Calculated properties

ωB97M-V//ωB97X-D3(BJ) predicts that gaseous SiCl3Br (name: bromotrichlorosilane) has a VIE of 11.23 eV and an adiabatic ionization energy of 10.79 eV.
ωB97M-V//ωB97X-D3(BJ) predicts that gaseous HfF (name: hafnium monofluoride) (remark: spin-contaminated) has a Hf 5d component of the MO emptied upon vertical ionization of 79 %, a Hf 6s component of the MO emptied upon vertical ionization of 11 %, a contribution from outside the free atoms' occupied shells to the orbital emptied by vertical ionisation of 10 % and a root-mean-square radius of the orbital emptied on vertical ionisation of 1.4 Å.
LAK + Boltzmann transport with a constant mean free path predicts that oP10-CrB4 (r2SCAN structure, axes c < a < b) (remark: the same calculation in r2SCAN missed its lab check; so anisotropic that a polycrystal's value can lie far from the mean) has a nH(295 K) from the magnitude of the mean Hall coefficient of 0.786 ×10²² cm⁻³ and a μ_Hall/ℓ (T = 295 K, MFP ℓ in nm) of 1.79 cm²/Vs.
transition-state theory on HSE06-D3(BJ)//r2SCAN+rVV10 gives SnCl4 adsorbed on amorphous SiO2 surface with an OH density of 4.1 nm⁻² (1.45 nm² cell) (remark: not checked against measurements; one patch of a glass that a learned potential made; the slab has a lower form) an Arrhenius activation energy of molecular desorption at 250 °C of 0.72 eV, a base-10 logarithm of the rate constant for desorption of the intact molecule in s⁻¹ at 150 °C of 7.6, a base-10 logarithm of the rate constant for desorption of the intact molecule in s⁻¹ at 250 °C of 9.3, a base-10 logarithm of the rate constant for desorption of the intact molecule in s⁻¹ at 350 °C of 10.4 and a base-10 logarithm of the rate constant for desorption of the intact molecule in s⁻¹ at 450 °C of 11.2.
r2SCAN+rVV10 gives originally adsorbate-free Ge(100) with buckled dimer rows in p(2×2) order, with 3.1 HBr nm⁻² added by adsorption (1.28 nm² cell) (remark: from a provisional projection) a mean ICOHP per Br-Ge bond, added Br with 1 Ge neighbors of -5.64 eV and a ⟨ICOBI⟩(Br–Ge), added Br, CN_Ge = 1 of 0.90.
harmonic transition-state theory on r2SCAN+rVV10//rev-vdW-DF2 predicts that the reaction Al(N(CH3)2)2(Me-amd)* → Al(N(CH3)2)(Me-amd)* + N(CH3)2* on Al-terminated RuAl(100) (Me-amd: N,N'-dimethylacetamidinate) (remark: the same calculation in rev-vdW-DF2 missed its lab check on barriers) has a 200 °C forward rate constant, log10(k/s⁻¹) of 2.2, a 300 °C forward rate constant, log10(k/s⁻¹) of 4.2, a 400 °C forward rate constant, log10(k/s⁻¹) of 5.6, a lg(k_rev/s⁻¹) at 300 °C, site-normalised, unit coverages of 8.7 and a log10 of the reactive sticking probability at 300 °C of 0.0.
harmonic transition-state theory on optB88-vdW//rev-vdW-DF2 gives the reaction Ni(Cp)* + O* → Ni(cyclo[CCHCHCHCH])* + OH* on Ni(111) (remark: the same calculation in rev-vdW-DF2 missed its lab check on barriers) a log10(kf/s⁻¹) at 200 °C, per site at unit coverages of -2.1, a log10(kf/s⁻¹) at 300 °C, per site at unit coverages of 0.4, a log10(kf/s⁻¹) at 400 °C, per site at unit coverages of 2.2 and a lg(k_rev/s⁻¹) at 300 °C, site-normalised, unit coverages of 3.6.
B3LYP-D4/C-PCM predicts that aqueous-phase HF attack cleaving the Hf–N linkage of the Hf(OH)3-NH2 cluster representing an oxidized hafnium nitride surface (3 further explicit waters, etchant at 1 mol/L, a path on which the metal first binds the new group) (remark: this method missed its lab check; the metal has fewer neighbors than in many solids, so may react far more easily than its film; the metal may hold too few waters; ωB97M-V's barriers on metals are below measured ones) has a Gibbs energy change at 25 °C on going from the structure at the foot of the ωB97M-V barrier to the one at its top of 53.1 kJ/mol.
r2SCAN predicts that N on O's site in amorphous In-Ga-Zn oxide (In:Ga:Zn = 2:2:1) (at an O site originally bonded to In at 2.04 Å, In at 2.06 Å, In at 2.07 Å) (remark: a learned potential made the glass; not checked against measurements, and a related check on crystals missed; a single hole may be bound too weakly; one site in one model) has an effective correlation energy U of 0.26 eV.
RPBE//rev-vdW-DF2 predicts that SiCl3* dissociation to SiCl2* + Cl* at the (0001) surface of ruthenium has a barrier height from the adsorbed reactant to the transition state of 0.21 eV.
r2SCAN gives an O atom (bonded to 3 In and 1 Zn; 2.56 Å from the defect) at an O vacancy (charge +2; the missing O was bonded to 1 In and 3 Zn; nearest metals Zn at 2.1 Å, In at 2.2 Å, Zn at 2.3 Å, Zn at 2.4 Å and In at 3.4 Å) in In-Zn-O in the amorphous phase (In:Zn at. ratio 1:3) (remark: not checked against measurements; a learned potential made the glass; includes a lasting rearrangement of the glass; without the cell's charged background, about 0.2 eV higher per unit of positive charge; with the core hole its sign may differ) an initial-state oxygen 1s core-electron binding energy minus its mean value in the film without defects of 0.04 eV and an initial-state O 1s core-level shift (CLS) from the same atom's binding energy in the pristine structure of 0.18 eV.
r2SCAN molecular dynamics gives a struck Si lattice atom in Si (Fd-3m) (bonded to 4 Si, 144-atom cell at 0 K, kicked about 3° off [111], 3° from pointing at a bonded neighbour, on a line that passes 0.1 Å from the Si atom 2.4 Å ahead) (remark: not checked against measurements; may be too low, as the damage wasn't relaxed; from the kinematics of one head-on collision with a free atom) a threshold Xe ion energy for any lasting displacement damage of 21.5 eV and a knock-on threshold Eth (incident electron energy, any stable defect) of 141 keV.
optB88-vdW//r2SCAN+rVV10 gives the reaction SiH2I2 → SiH2I* + I* at a full inhibitor layer of aniline (bound by aniline → C6H6N* + ½ H2; 4.5 per nm²), less one molecule per cell, on clean (100)-oriented TiN surface (1.78 nm² cell) (remark: not checked against measurements) an adsorbed-product state energy with respect to the isolated reactants of -0.83 eV.
rev-vdW-DF2 gives an ordered monolayer of the phosphonic acid C2H7O3P (R-PO(OH)2 → RPO3H* + ½ H2, R = ethyl) on clean W(110) (4.04 molecules per nm², 2 per cell) (remark: this kind of calculation missed its lab check; such changes were mostly too negative) a ΔWF upon coating of -2.99 eV.
RPBE on r2SCAN+rVV10 geometries predicts that a zero-bias junction of w-Al0.75Y0.25N(0001) with N-terminated NbN(111) on both sides (8 cation planes thick, ordered alloy with zigzag chains of the rarer cation, rock-salt NbN strained to fit the film, abrupt single-domain model) (remark: the same calculation in HSE06 missed its lab check; the electrode is strained by up to 7.4%; an electrode reconstructed) has an n-type Schottky barrier with polarisation pointing away from the interface of 1.95 eV, an electron Schottky barrier height with polarization pointing toward the interface of 1.65 eV, a hole injection barrier at the electrode from which the polarization points away of 0.95 eV and an EF − EV at the interface that the polarisation points towards of 1.25 eV.
HSE06 on r2SCAN+rVV10 geometries gives polar orthorhombic Pca2₁ HfO2 with an O vacancy at the 180° domain wall on (100) (with the tetragonal pattern reversed and the polar layers in register, charge 0, defect at (0.25, 0.75, 0.25) of the non-polar parent's cell, 3-fold O site, one defect per 51 Å² of wall) (remark: not checked against measurements; the wall slides freely from some places) an Eb to the domain wall (positive if attractive) of 0.338 eV.